At the PET-MAD-S 1.6 (machine-learned potential) level, In3Al2P3As2 in #160 (at 1.5 GPa) shows a lowest zone-centre optic mode frequency (negative when imaginary) of 37.51 1/cm.
According to GGA-PBEsol, SrGa2O4 in #227 (with the lattice vectors of SrSc2O4) has a lowest zone-centre optic mode frequency (negative when imaginary) of -72.70 1/cm, a mean electronic dielectric constant ε_∞ of 4.415, an orientationally averaged refractive index in the long-wavelength limit of 2.101 and a Δn (n_e − n_o) of 0.000.